Computed values

At the DFT (r2SCAN) level, the Bi_Sc + Sc_Bi antisite pair in half-Heusler ScPdBi (charge: 0) shows an energy required to interchange two atoms on nearby lattice sites of 4.30 eV.
At the r2SCAN+U level, the Co_Fe + Fe_Co antisite pair in spinel cobalt ferrite in Fd$\bar{3}$m, #227 (charge: 0) shows an energy required to interchange two atoms on nearby lattice sites of 0.20 eV.
According to DFT (r2SCAN), the Ca_In + In_Ca antisite pair in Ca$_{4}$In$_{2}$N in I4$_{1}$/amd, #141 (charge: 0) has an energy required to interchange two atoms on nearby lattice sites of 2.95 eV.
At the DFT (r2SCAN) level, Mn and Si on each other's sites in YMnSi in P4/nmm (charge: 0) shows an energy required to interchange two atoms on nearby lattice sites of 2.83 eV.
At the DFT (r2SCAN) level, the Ge_Ni + Ni_Ge antisite pair in SrNiGe in Pnma, #62 (charge: 0) shows an energy required to interchange two atoms on nearby lattice sites of 1.95 eV.
According to DFT (r2SCAN), the Fe_Si + Si_Fe antisite pair in HfFeSi in Pnma, #62 (charge: 0) has an energy required to interchange two atoms on nearby lattice sites of 2.83 eV.
At the DFT (r2SCAN) level, the Al_Sr + Sr_Al antisite pair in Sr$_{2}$Al$_{6}$O$_{11}$ in Pnnm, #58 (charge: 0) (remark: ends as another defect, in which an exchanged atom lies far from the site that it was given) shows an energy required to interchange two atoms on nearby lattice sites of 5.80 eV.
According to DFT (r2SCAN), the Ag_Cu + Cu_Ag antisite pair in Ca$_{2}$Cu$_{2}$Ag in C2/c, #15 (charge: 0) has an energy required to interchange two atoms on nearby lattice sites of 0.10 eV.
At the r2SCAN+rVV10 level, the Ag_Ba + Ba_Ag antisite pair in BaAg$_{2}$Te$_{2}$ in Pnma, #62 (charge: 0) (remark: ends as another defect, in which an exchanged atom lies far from the site that it was given) shows an energy required to interchange two atoms on nearby lattice sites of 2.10 eV.
At the DFT (r2SCAN) level, the Ge_Hf + Hf_Ge antisite pair in hafnium germanate (HfGeO$_{4}$) in I4$_{1}$/a, #88 (charge: 0) shows an energy required to interchange two atoms on nearby lattice sites of 2.85 eV.
According to DFT (r2SCAN), Co and Fe on each other's sites in FeCo2B in Pnma (charge: 0) has an energy required to interchange two atoms on nearby lattice sites of 0.19 eV.
At the DFT (r2SCAN) level, the Si_Sr + Sr_Si antisite pair in SrSi$_{2}$O$_{5}$ in Cmce, #64 (charge: 0) (remark: ends as another defect, in which an exchanged atom lies far from the site that it was given) shows an energy required to interchange two atoms on nearby lattice sites of 7.71 eV.
At the DFT (r2SCAN) level, the Pm_Sm + Sm_Pm antisite pair in LiPmSmZn in P4mm, #99 (charge: 0) shows an energy required to interchange two atoms on nearby lattice sites of 0.00 eV.
At the DFT (r2SCAN) level, Ba and Hf on each other's sites in BaHfF6 in Cmme (charge: 0) shows an energy required to interchange two atoms on nearby lattice sites of 3.53 eV.
At the DFT (r2SCAN) level, the Al_Zn + Zn_Al antisite pair in Zn$_{9}$Ga$_{2}$Al in P4/mmm, #123 (charge: 0) shows an energy required to interchange two atoms on nearby lattice sites of -0.04 eV.
At the DFT (r2SCAN) level, the Mg_Zn + Zn_Mg antisite pair in Mg$_{3}$ZnO$_{4}$ in Cm, #8 (charge: 0) shows an energy required to interchange two atoms on nearby lattice sites of 0.00 eV.
According to DFT (r2SCAN), the Fe_Mn + Mn_Fe antisite pair in Hf$_{2}$Mn$_{3}$Fe in R$\bar{3}$m, #166 (charge: 0) has an energy required to interchange two atoms on nearby lattice sites of 0.04 eV.
According to DFT (r2SCAN), the Hf_Ti + Ti_Hf antisite pair in Hf$_{2}$TiO$_{6}$ in P4$_{2}$/mnm, #136 (charge: 0) has an energy required to interchange two atoms on nearby lattice sites of 0.01 eV.
According to r2SCAN+rVV10, the Ba_Cr + Cr_Ba antisite pair in Ba$_{5}$CrN$_{5}$ in C2/m, #12 (charge: 0) (remark: ends as another defect, in which an exchanged atom lies far from the site that it was given) has an energy required to interchange two atoms on nearby lattice sites of 5.76 eV.
At the r2SCAN+U level, the Ni_Sr + Sr_Ni antisite pair in double perovskite Sr$_{2}$NiTeO$_{6}$ in C2/m, #12 (charge: 0) (remark: ends as another defect, in which an exchanged atom lies far from the site that it was given) shows an energy required to interchange two atoms on nearby lattice sites of 3.54 eV.
At the DFT (r2SCAN) level, the Cr_Sc + Sc_Cr antisite pair in Sc$_{2}$Cr$_{4}$Si$_{5}$ in Ibam, #72 (charge: 0) shows an energy required to interchange two atoms on nearby lattice sites of 1.54 eV.
At the DFT (r2SCAN) level, the N_O + O_N antisite pair in Al$_{11}$O$_{15}$N in P1, #1 (charge: 0) shows an energy required to interchange two atoms on nearby lattice sites of -0.17 eV.
At the DFT (r2SCAN) level, the O_Se + Se_O antisite pair in calcium selenate (CaSeO$_{4}$) in Cmce, #64 (charge: 0) (remark: ends as another defect, in which an exchanged atom lies far from the site that it was given) shows an energy required to interchange two atoms on nearby lattice sites of 9.82 eV.
According to r2SCAN+rVV10, Ba and In on each other's sites in BaIn2As2 in P2/m (charge: 0) (remark: ends as another defect, in which an exchanged atom lies far from the site that it was given) has an energy required to interchange two atoms on nearby lattice sites of 1.19 eV.
According to DFT (r2SCAN), the Pt_Si + Si_Pt antisite pair in EuPt$_{2}$Si$_{2}$ in P4/nmm, #129 (charge: 0) has an energy required to interchange two atoms on nearby lattice sites of 1.56 eV.
At the DFT (r2SCAN) level, the Cu_Ni + Ni_Cu antisite pair in Ni$_{15}$CuAl$_{4}$ in P4/mmm, #123 (charge: 0) shows an energy required to interchange two atoms on nearby lattice sites of -0.09 eV.
According to DFT (r2SCAN), Pd and S on each other's sites in Pd16S7 in I-43m (charge: 0) has an energy required to interchange two atoms on nearby lattice sites of 2.17 eV.
According to DFT (r2SCAN), the In_Sr + Sr_In antisite pair in Sr$_{3}$In$_{5}$ in Cmcm, #63 (charge: 0) has an energy required to interchange two atoms on nearby lattice sites of 2.61 eV.
According to DFT (r2SCAN), Ca and Ti on each other's sites in Ca4Ti3O10 in Pbca (charge: 0) has an energy required to interchange two atoms on nearby lattice sites of 2.29 eV.
At the DFT (r2SCAN) level, S and Zn on each other's sites in ZnS in P3m1 (charge: 0) (remark: ends as another defect, in which an exchanged atom lies far from the site that it was given) shows an energy required to interchange two atoms on nearby lattice sites of 7.41 eV.
According to DFT (r2SCAN), the Eu_Rh + Rh_Eu antisite pair in EuRh$_{2}$P$_{2}$ in I4/mmm, #139 (charge: 0) has an energy required to interchange two atoms on nearby lattice sites of 4.66 eV.
According to DFT (r2SCAN), the Cd_Pd + Pd_Cd antisite pair in EuPdCd in Pnma, #62 (charge: 0) has an energy required to interchange two atoms on nearby lattice sites of 0.97 eV.